{"formula": "ZnAlSbTe", "sg": "R3m", "case": "element: Al", "xc": "BSE on r2SCAN", "Bethe-Salpeter exciton binding energy E_b of the first Al 1s absorption peak [eV]": 0.0, "Al K-edge linear dichroism [Mb]": 0.19}